DFT results

PBEsol on r²SCAN geometries predicts that the recoil ejection of SiHF2 from the surface of (111)-oriented Si slab with one Si-H bond per top atom, to which 1.7 HF per nm² is then added (entire SiHF2 fragment knocked perpendicularly away from the surface, initially held by 1 Si–Si bond with its Si atom 0.65 Å lower than the highest atom, lateral cell area 1.15 nm², 0 K) (remark: the same calculation in r2SCAN missed its lab check on differences between elements' cohesive energies) has a frozen-atom removal energy (to take neutral SiHF2 far away with every atom frozen) of 3.06 eV.